a fit to the RPA's screening (on r2SCAN's bands) gives KAg₂NbSe₄ [No. 40] an inverse range of the screening of 1.19 Å⁻¹.